Calculated properties

first transition state in the aqueous cleavage of the Si-O bond of Si(OH)3-OB(OH)2 (a cluster model of borosilicate glass) by H3PO4 with H3O⁺, 3 further explicit waters, etchant at 1 mol/L, its parts already together, associative path; at this point: Si-O forms by B3LYP-D4/C-PCM => Si-O distance (bond to the leaving group) 1.675 Å, magnitude of the imaginary frequency 133 cm-1, Si-O distance (forming bond) 2.348 Å, angle between the forming bond and the bond to the leaving group 177 degrees
zincblende GaAs [F-43m, No. 216], complex formed by gallium-site boron and a gallium vacancy (B_{Ga}–V_{Ga}), charge -1, Cs symmetry, local vibrational mode: the 3rd highest of 3 by HSE06 at r²SCAN's lattice => harmonic wavenumber (64-site cell, one k-point) 504 cm-1
near-interfacial V_O in an amorphous ZrO2/SiO2 bilayer, both layers amorphous, 3-coordinated site (all Zr) in amorphous ZrO2, 2.0 Å away from interface 2 by r2SCAN meta-GGA (remark: one site in one model; shallow levels aren't counted; a lower structure may be missing) => stable charge with the Fermi level at the VBM of amorphous ZrO2 2 e, stable charge with the Fermi level at the CBM of amorphous ZrO2 0.00 e
single S adatom on a WS2 monolayer by r²SCAN+rVV10 => distance to the nearest S atom (at the easiest hop's saddle) 2.87 Å, height above the clean surface's outermost atom (at the easiest hop's saddle) 2.41 Å, Bader charge (at the easiest hop's saddle) -0.12 e, magnitude of its Hirshfeld spin moment (at the easiest hop's saddle) 1.63 μB
O diffusing outward at the Ru(10-10) surface, O_sub → O_ads between lowest-energy sites, starting depth ≤ 2.15 Å, weakest-bound of 7 adatoms per cell (10.1 nm⁻²), the rest coadsorbed by BEEF-vdW on rescaled rev-vdW-DF2 geometries (remark: not checked against measurements; a lower route may have been missed; the saddle leads to a state with another adatom moved; not the effective barrier, as the route passes a lower minimum that would trap the atom) => energy of the saddle point relative to the starting site (without zero-point energy) 0.26 eV
gallium substituting for aluminum near the interface of amorphous Al2O3 on amorphous In3GaZn2O8, 5-coordinated site (all O) in amorphous Al2O3, 4.4 Å away from interface 2 by r2SCAN meta-GGA (remark: one site in one model; shallow levels aren't counted) => stable charge across the gap of amorphous In3GaZn2O8 0.00 e
amorphous indium gallium zinc oxide with an atomic ratio of In:Ga:Zn = 1:2:1, O atom (bonded to 2 Ga and 1 Zn; 3.42 Å from the defect) at an O vacancy holding one H (charge +1; as H on metal; the missing O was bonded to 2 In and 1 Ga; nearest metals Ga at 1.9 Å, In at 2.3 Å, In at 2.3 Å, Zn at 3.0 Å and In at 3.7 Å) by r2SCAN meta-GGA (remark: not checked against measurements; a learned potential made the glass; without the cell's charged background, about 0.2 eV higher per unit of positive charge; with the core hole its sign may differ) => initial-state O 1s binding-energy shift (relative to its element's mean in the defect-free film) 0.30 eV, initial-state O 1s binding-energy shift (relative to the same atom without the defect) 0.07 eV
amorphous SiO2 film on amorphous InGaZnO4, Ga atom (bonded to 3 O at 1.80 to 1.83 Å and 1 F at 1.91 Å; bonded to the added F; 5.8 Å into the amorphous InGaZnO4 from the interface) at an O vacancy with added F (charge +1; 6.4 Å into the amorphous InGaZnO4 from the interface) in a stack by r²SCAN ΔSCF on HSE06 geometries (remark: atoms' shifts narrowly missed their lab check; one small model of the interface) => core-level Ga 2p binding-energy shift (relative to the same atom without the defect) 0.88 eV